Computed values

1. In$_{2}$AlGa$_{3}$As$_{4}$P$_{2}$ (Cm): HSE06 enthalpy of formation -0.42 eV per atom
2. Ga$_{6}$Se$_{5}$S (P3m1): rVV10 C$_{13}$ 13.45 GPa, C$_{33}$ 38.11 GPa, C$_{44}$ 9.49 GPa, isotropic Poisson ratio (VRH) 0.262
3. HfTiSe$_{2}$Te$_{2}$ (P2/m): r²SCAN+rVV10 enthalpy of formation -1.16 eV per atom
4. zinc-blende CdS (F-43m), +4.5% shear strain between [110] and [001]: TASK computed band-gap energy 2.45 eV [experiment: unstrained CdS (sphalerite, F-43m): band gap 2.42 eV (298 K)]
5. Pt$_{2}$Cu$_{5}$Ag (I4/mmm): r²SCAN+D3(BJ)-ATM+SOC enthalpy of formation -0.06 eV per atom
6. BaHfAs$_{2}$O$_{8}$ (P$\bar{3}$): MACE-MPA-0+D3(BJ) (machine-learned potential) min. optical phonon freq. at Γ (imag. as negative) 58.51 1/cm
7. orthorhombic calcium metagermanate perovskite, -2.25% biaxial strain in (100), no Poisson relaxation: r²SCAN+D3(BJ) min. optical phonon freq. at Γ (imag. as negative) 160.6 1/cm, ε$_{∞}$ (isotropic average) 3.929, direction-averaged n(0) 1.982
8. CoSnO$_{2}$ (P6$_{3}$/mmc): LDA volume per atom 11.9 Å³ per atom
9. Gd$_{3}$Sc$_{3}$TeO$_{12}$ (R3): HSE06 net magnetization 1.11 μB per atom
10. CaGa$_{2}$SiPN$_{3}$ (Cm): SevenNet-0 (machine-learned potential) volume per atom 14.4 Å³ per atom
11. SnS$_{2}$ (tin(IV) sulfide) (I4/mmm): r²SCAN+rVV10 volume per atom 20.2 Å³ per atom
12. Ir$_{3}$PtAl$_{4}$ (Pmmm): PET-OMat-S (machine-learned potential) (remark: without LO-TO splitting) highest phonon wavenumber at q = 0 (without LO–TO splitting) 325 1/cm